Be1 Te4 Zn3(100) [I-42m], 6.0 Å slab by DFT-HSE06 -> electron affinity χ 4.3 eV
Cl6 Hf1 Rb2, (10-11)-cut slab, approximately 12 Å thick, {111} in cubic notation, with potassium replacing the outermost rubidium by HSE12 (remark: doubtful: the cells may differ in a second way, such as a distortion that only some of them made, so their differences needn't come from the stated change) -> electron affinity χ 2.4 eV
MgMn2O8, Re substituting for Mn in a sheet, 1 in 6 by mTASK (remark: doubtful) -> electron affinity χ 6.4 eV
Al1 As3 In4 Sb2(11-20) [R3m], 4.4 Å slab by DFT-r2SCAN -> electron affinity χ 3.6 eV
Se3 Y2(001) [Fddd], 6.0 Å slab by DFT (LDA) -> electron affinity χ 3.6 eV
F1 Fe1 O3 Te1(001) [P21/c], 12.3 Å slab by DFT-r2SCAN (remark: not the ground state) -> electron affinity χ 4.9 eV
Cd3Se2Te [Fdd2], (010) surface, 13.2 Å film by DFT-HSE06 -> electron affinity χ 4.1 eV
S2 Sn1 Sr1(100) [P21/m], 12.6 Å slab by DFT-PBEsol -> electron affinity χ 3.4 eV
Ag1 B1 O4 Zn2(100) [I-42m], 9.5 Å slab by HSE03 -> electron affinity χ 5.2 eV
orthorhombic MgSnN2(100), 8.9 Å slab by MS1 -> electron affinity χ 4.3 eV
HgC4N2H4Br2(100) [C2/m], 6.0 Å slab by HSE12s -> electron affinity χ 3.5 eV
Cu2 Mn1 S4 Si1(100) [I-42m], 10.6 Å slab by DFT-r2SCAN -> electron affinity χ 5.6 eV
Bi1 Cu1 Se1 Te1 [R-3m], 2D sheet, thickness 1 layer by rev-vdW-DF2 -> electron affinity χ 4.9 eV
CaIrO3-type NaCoF3(110), 11.4 Å slab by r2SCAN+rVV10 -> electron affinity χ 3.6 eV
Cl1 Hf1 S2 Tl1(010) [P21/m], 12.8 Å slab by DFT-PBEsol -> electron affinity χ 4.5 eV
I4 Li1 Y1 [P2/m], 2D sheet, thickness 1 layer by mTASK -> electron affinity χ 2.8 eV